First-principles data

r2SCAN+rVV10 predicts that aluminum cluster (n = 3) on a monolayer MoSe2 support (before reaction with the surface) (remark: this method missed its lab check) has an energy of the non-flat (heaped or upright) geometry referenced to the flat-lying geometry of 0.28 eV. r2SCAN+rVV10 gives the removal of one surface atom as GaF3(g) on GaAs (110) surface, bare before adsorption, with 22.2 × 10¹⁴ F atoms/cm² adsorbed (1.35 nm² supercell) (remark: not checked against measurements; a rebuilt layer, which a real surface needn't reach; an upper bound) a removal energy at the easiest site found, with any ligands taken from the surface of 3.17 eV. HSE06 on r2SCAN+rVV10 geometries predicts that P42/nmc-phase ZrO2 with 1.56% O-site vacancies left uncompensated (in-plane lattice fixed to that of the (111)-oriented polar phase under 0% biaxial strain, own lowest-energy orientation, Zr32O63 supercell) (remark: not checked against measurements) has a highest occupied energy level vs. that of the ferroelectric Pca2_1 film, aligned on the anions of 0.23 eV and a lowest unoccupied level relative to that of the polar Pca21 film, aligned at the anions of 0.15 eV. r2SCAN+rVV10//rev-vdW-DF2 gives the reaction Ru(CH2CHCHCH2)(PhEt)* → Ru(cyclo[C(CHCH3)CHCHCHCHCH])(CH2CHCHCH2)* + H* on Ru(0001) precovered with 7.5 NH per nm² (1.59 nm² cell, PhEt: ethylbenzene) (remark: the same calculation in rev-vdW-DF2 missed its lab check on clean surfaces' barriers; the layer has a lower arrangement that the search missed) a TS energy vs. gas-phase reactant of -1.55 eV and a coverage-induced shift of the transition-state energy from its clean-surface value, both relative to the gas phase of 1.89 eV. r2SCAN molecular dynamics gives the recoil ejection of Cu from the surface of initially bare Cu(111), then modified (added H: 4.6 per nm²) (kick along the outward normal to the Cu atom, which has 9 Cu-Cu and 2 Cu-H bonds to the surface and lies 0.91 Å below the highest atom, 0.66 nm² cell at 0 K) (remark: this method missed its lab check on differences between elements' cohesive energies; it passes close to another atom; from the kinematics of one elastic head-on hit from behind, so not a sputtering threshold) a minimum He ion energy needed to transfer the threshold recoil energy of 23.9 eV, a minimum Ne ion energy needed to transfer the threshold recoil energy of 7.28 eV, a minimum Ar ion energy needed to transfer the threshold recoil energy of 5.62 eV, a minimum Kr ion energy needed to transfer the threshold recoil energy of 5.43 eV, a minimum Xe ion energy needed to transfer the threshold recoil energy of 6.06 eV and a threshold incident electron energy E_th for knock-on ejection of 136 keV. r2SCAN with HSE06 band edges gives an Ar interstitial defect (Ar_i) in zinc-blende aluminum phosphide [F-43m] (each chemical potential set to the energy per atom of the pure element) (remark: a lower state may be missing; not checked against measurements) a formation energy with the Fermi level at midgap of 5.52 eV and a preferred defect charge q with the electron chemical potential at mid-gap of 0.00 e. r2SCAN on r2SCAN+rVV10 geometries gives a Si atom (in a molecule with no bond to the surface; bonded to N and 3 C) of intact adsorbed SiMe3(NEt2) on hydroxylated α-Al2O3 (0001) facet with bridge-bonded OH at a surface concentration of 15.3/nm² (at a coverage of 0.73/nm²) a Bader effective charge of silicon in the ground state of 2.86 e, a Bader charge on core-ionised Si, counting the hole's positive charge of 2.09 e and a ΔN_Bader of the adsorbate (core-hole state minus ground state, overestimates charge transfer) of 0.06. rev-vdW-DF2 gives dissociation of adsorbed Si2H6 into 2 adsorbed SiH3 on Mo(321) at a F precoverage of 10.8 nm⁻² (supercell area of 1.11 nm²) (remark: this method missed its lab check on clean surfaces' barriers; an adsorbate has partly split; an adsorbed state may be short-lived; it may split as it lands; the layer rearranges into a higher form than its reference, and a lower one may exist; the barrier may be too low, as DFT didn't follow the whole path) an intrinsic activation energy of the surface step, from the adsorbed reactant of 0.73 eV.